DFT results

According to DFT (r2SCAN), O-site F (F_O) in double perovskite Ba2NbO6Yb (site fraction 1/18) has a substitution energy of 0.39 eV. At the DFT (PBEsol) level, Y-site Nb (Nb_Y) in O4VY (space group C2/c, No. 15) (site fraction 1/4) (remark: doubtful: it relaxed to a cell whose proportions differ from the given one's by over 8%) shows a substitution energy of 4.36 eV. According to r2SCAN+rVV10, Ag substituting for Pt in PtNi3CuAl3 (space group P4mm) (1 in 4) has a substitution energy of 1.38 eV. According to hybrid DFT (HSE06), Zr substituting for Y (site 1 of 2) in Y3Sc4N7 (space group R-3m) (1 in 9) (remark: doubtful: it includes the strain energy of another functional's geometry) has a substitution energy of -0.75 eV. According to r2SCAN+SOC, Au-site Ag (Ag_Au) in AuCoS2 (space group P2/c, No. 13) (site fraction 1/8) (remark: doubtful: it includes the strain energy of another functional's geometry) has a substitution energy of -0.12 eV. At the DFT (r2SCAN) level, Ge substituting for As in SC16 GaAs (space group Pa-3) (1 in 16) shows a substitution energy of 1.08 eV. According to DFT (r2SCAN), Mn substituting for Co in TlCoB2O6 (space group R-3) (1 in 4) (remark: doubtful: the cells may be in different spin or electronic states, so their differences needn't come from the stated change) has a substitution energy of -1.45 eV. At the SevenNet-0+D3(BJ) (machine-learned potential) level, P-site Pb (Pb_P) (site 2 of 2) in CdP2 (space group Pna21, No. 33) (site fraction 1/16) shows a substitution energy of 1.29 eV. According to hybrid DFT (HSE06), Hf substituting for Sb in rhombohedral Sb (space group R-3m) (1 in 54) (remark: doubtful: it includes the strain energy of another functional's geometry) has a substitution energy of 0.80 eV. At the AM05 level, Ti-site Fe (Fe_Ti) (site 1 of 2) in BaO3Ti (space group C2221, No. 20) (site fraction 1/6) (remark: doubtful: it includes the strain energy of another functional's geometry) shows a substitution energy of 6.39 eV. According to DFT (PBEsol), O-site Cl (Cl_O) (next to 2 Y) in BaO4Y2 (space group Cmcm, No. 63) (site fraction 1/16) has a substitution energy of 3.03 eV. According to DFT (r2SCAN), B-site O (O_B) in AlB2-type B2Yb (site fraction 1/36) (remark: doubtful) has a substitution energy of -2.60 eV.